| formula | space group | method | remark | SnTe–PbTe mixing energy (Fm-3m endmembers as reference) [meV per atom] |
|---|---|---|---|---|
| PbSnTe2 | P4/mmm | HSEsol | doubtful: it includes the strain energy of another functional's geometry | 5.114 |